Simulation summary

crystal, system, functional, remark, result
"initially bare ZrN(100) after substitution of 2.4 N per nm², each by 3 Cl", "reaction N(surface) + 3 HCl(g) → 3 Cl(surface) + NH3(g), 0.84 nm² cell", RPBE//r2SCAN+rVV10, not checked against measurements, mean reaction energy (from zero up to this coverage) -2.99 eV; mean reaction energy (from 1.2 per nm² up to this coverage) -2.22 eV
"initially bare Si(111), with adatoms and rest atoms (2×2), after adsorbing 3.9 I per nm²", "reaction HI(g) → I(surface) + 1/2 H2(g), 1.53 nm² cell", RPBE//r2SCAN+rVV10, "r2SCAN+rVV10 missed its lab check on metals; a rebuilt layer, which a real surface needn't reach", mean reaction energy (from zero up to this coverage) -1.55 eV